First-principles data

| crystal | space group | method | magnetic moment [μB/atom] |
|---|---|---|---|
| PtCs$_{2}$Po$_{2}$ | Immm | r2SCAN+rVV10 | 0.0 |